Q: What does TASK give for ScAgS₂ (P3m1) (remark: doubtful)?
A: The harmonic average of the effective mass of holes over crystal directions is 0.544 m_e.

Task: estimate the OFR2 result for Rb₃KH₄ (Cmmm) (remark: doubtful).
Answer: harmonic average of the effective mass of holes over crystal directions 0.994 m_e

Q: What does r²SCAN give for CsLaTeSe (R3m) (remark: doubtful)?
A: The harmonic average of the effective mass of holes over crystal directions is 0.780 m_e.

Q: What does TASK give for SnGeSi₄ (P3m1)?
A: The harmonic average of the effective mass of holes over crystal directions is 0.172 m_e.

Task: estimate the r2SCAN+D4 result for Cd₂In₃GaO₈ (R3̄m) (remark: doubtful).
Answer: harmonic average of the effective mass of holes over crystal directions 1.549 m_e

Task: estimate the GAM result for YHf₂TaO₈ (I4̄m2).
Answer: harmonic average of the effective mass of holes over crystal directions 2.554 m_e

Q: What does r²SCAN give for PdPtAgS₃ (C2/m)?
A: The harmonic average of the effective mass of holes over crystal directions is 0.641 m_e, the maximum zone-centre phonon frequency ω_max of the modelled cell is 352.5 1/cm and the ΔH_mix relative to Pd₂AgS₃ (P3̄m1) and Pt₂AgS₃ (P3̄m1) is -6.722 meV/atom.

Task: estimate the rMGGAC result for YGaF₆ (Fm3̄m) (remark: doubtful).
Answer: harmonic average of the effective mass of holes over crystal directions 3.973 m_e

Task: estimate the r²SCAN result for NiNbVO₆ (P1) (remark: doubtful).
Answer: harmonic average of the effective mass of holes over crystal directions 1.562 m_e

Q: What does PBEsol give for BaSrZr₂O₆ (P6̄m2)?
A: The harmonic average of the effective mass of holes over crystal directions is 1.826 m_e and the maximum zone-centre phonon frequency ω_max of the modelled cell is 847.7 1/cm.

Task: estimate the LDA result for Y2ScCu2AgO6 (C2) (remark: doubtful).
Answer: harmonic average of the effective mass of holes over crystal directions 3.256 m_e

Task: estimate the r²SCAN result for La₂Al₂SeS₃ (Cm).
Answer: harmonic average of the effective mass of holes over crystal directions 0.331 m_e, maximum zone-centre phonon frequency ω_max of the modelled cell 390.1 1/cm and ΔH_mix relative to LaAlSe₂ (Pm) and LaAlS₂ (Pm) 19.89 meV/atom